First-principles data

monoclinic (P21/c) ZrO2 with Ge on 6.25% of the cation sites, clamped to the polar phase's (001) plane at -2% biaxial strain, in its own lowest orientation, one quasi-random Zr30Ge2O64 cell by r²SCAN+rVV10 -> effective coordination number of germanium 5.7, average bond distance of Ge to its bonded neighbors 1.920 Å, effective coordination number of zirconium 6.5, average bond distance of Zr to its bonded neighbors 2.122 Å, effective coordination number of oxygen 3.3, average bond distance of O to its bonded neighbors 2.106 Å
Ge-doped monoclinic Hf0.5Zr0.5O2 (P21/c) with 6.25% of cation sites substituted, in-plane lattice fixed to the polar phase's (111) plane at +3% biaxial strain, most stable orientation of this phase, one Hf15Zr15Ge2O64 special quasirandom structure by r²SCAN+rVV10 -> effective coordination number of germanium 5.7, average bond distance of Ge to its bonded neighbors 1.938 Å, effective coordination number of hafnium 6.6, average bond distance of Hf to its bonded neighbors 2.128 Å, effective coordination number of zirconium 6.5, average bond distance of Zr to its bonded neighbors 2.135 Å